Crystal; System; Theory; Remark; Decadic logarithm of the kinetic prefactor in s⁻¹ with the zero-point vibrational term at 25 °C; log10 of the reaction rate constant k in s⁻¹ at 400 °C, starting from the molecular precursor state beside the bond; log₁₀ k_eff (effective rate per bond in s⁻¹, equilibrium with 1 bar gas, 400 °C); Decadic logarithm of the kinetic prefactor in s⁻¹ with the zero-point vibrational term at 400 °C; log10 of the reaction rate constant k in s⁻¹ at 900 °C, starting from the molecular precursor state beside the bond; log₁₀ k_eff (effective rate per bond in s⁻¹, equilibrium with 1 bar gas, 900 °C)
a-SiC:H (42 at.% H, Si₄₀C₄₄H₆₀); reaction Si-Si + CH3OH → Si-OCH3 + H-Si of one molecule with one Si-Si bond, at one 2.38 Å bond picked as typical, with the attacked Si bonded to 3 C and 1 Si, and the leaving Si to 3 C and 1 Si at angles of 97°, 109° and 115° to the bond; transition-state theory on r2SCAN+rVV10; "not checked against measurements; the glass is a bond-switching model; other bonds change too; no tunnelling or back reaction"; 12.7; -12.4; -14.9; 11.6; -2.5; -6.7